Rb₃TaTe₄ in I-43m | BEEF-vdW | enthalpy of formation: -0.81 eV per atom
Mn₂PdNiSb₂ in R3m, (0001) in-plane biaxial strain of +2%, no out-of-plane cell relaxation | DFT (PBEsol) | mean distance to the closest neighbouring atom: 2.565 Å | shortest bond length from Pd to its first coordination sphere: 2.647 Å | distance from Pd to its farthest first-shell neighbor: 2.689 Å
Zr₅W₂ in R-3m | DFT (r2SCAN) (remark: doubtful: the cells may differ in a second way, such as a distortion that only some of them made, so their differences needn't come from the stated change) | bulk modulus B: 115 GPa
Ti₃VCrN₅ in R3m, (0001) in-plane biaxial strain of +2% | DFT (PBEsol) | atomic volume: 9.1 Å³/atom
Zn₈SeTe₇ in Pmm2 | HISS | atomic volume: 27.7 Å³/atom
Sr6TeS4Se in C2/m, at 0.5 GPa | PET-OMat-S (machine-learned potential) | atomic volume: 29.8 Å³/atom
Ga₃Al₂As₅ in I-4m2, -1.5% [100] uniaxial strain | TPSS | hole effective mass mh* harmonically averaged over directions: 0.157 m₀ | E(ε) − E(0): 1.896 meV atom⁻¹ | tension-positive uniaxial stress: -1.697 GPa
MgAl2TiO6 in P-3m1, on the lattice of MgAl2ZrO6 | HSEsol | computed band-gap energy: 1.40 eV
Cd₃ZnSTeSe₂ in Amm2 | vdW-DF2 | atomic volume: 31.2 Å³/atom
FeCoPt in Pnma | MS1 | net spin moment: 1.68 μB/atom
LuRu₂GeC in Cmcm | PET-OMat-S (machine-learned potential) | bulk modulus B: 169 GPa
Sr₄MgS₅ in I4/mmm | TASK | computed Eg^dir: 3.749 eV